| compound | symmetry | case | theory | remark | isotropic hyperfine constant a(²⁵Mg) [MHz] | b(²⁵Mg) = (A∥ − a)/2 [MHz] |
|---|---|---|---|---|---|---|
| MgO | Fm-3m | vacancy on the oxygen sublattice neighboring substitutional titanium on the magnesium site (V_O–Ti_Mg), charge -1, spin 3/2, about C4v symmetry, nucleus: Mg with 5 O at 2.11 to 2.15 Å, 2.81 Å from the atom with the most spin, mean of 4 alike | PBEsol on HSE06 geometries | not a gapped ground state in this method; the isotropic part lacks core polarization | -7.90 | -0.60 |